First-principles data

ordered Hf0.5Ti0.5Ir (space group Pmma), 2 + 2 superlattice | SevenNet-l3i5 (machine-learned potential) | bulk elastic modulus: 220 GPa
YCoFeSi2 (space group I-4m2) | PET-OMat-S (machine-learned potential) | Voigt–Reuss–Hill shear modulus: 94.70 GPa | E_Hill: 233.5 GPa | elastic modulus C11: 270.8 GPa | elastic modulus C12: 91.86 GPa | elastic modulus C13: 88.04 GPa | elastic modulus C33: 236.8 GPa
AgHgGa2O4 (space group P-6m2) | rSCAN | near-Fermi-level density of states (DOS, window half-width ≈ 0.4 eV): 0.257 states/eV per atom
LuScNAs (space group P2/m), 1 + 1 superlattice | PBEsol | volume: 16.1 Å^3/atom
TiAlRu (space group Pmma), 2 + 2 superlattice | MACE-MPA-0 (machine-learned potential) | volume: 15.1 Å^3/atom
LaAuO2 (space group P6_3/mmc) | HSE06 | theoretical E_g: 3.76 eV
Sc3BiSbTe (space group P2/m), 1 + 1 superlattice | vdW-DF3-opt1 (remark: doubtful: it includes the strain energy of another functional's geometry) | heat of formation: -1.00 eV per atom
PbZnSeTe, sheet, two layers, turned 180°, Se over Te | LDA | theoretical lowest direct bandgap: 1.070 eV